Simulation summary

[WF₄(OH)₂]²⁻ in aqueous solution, octahedral, S = 1 / ωB97M-V/SMD//B3LYP-D4 with no outer waters / IAO charge on W: 1.84 e / mean partial charge per fluorine ligand in the intrinsic atomic orbital basis: -0.69 e / mean IAO charge of the hydroxo ligands: -0.53 e / partial charge on the most positive H atom from intrinsic atomic orbital analysis: 0.380 e / W spin population: 1.81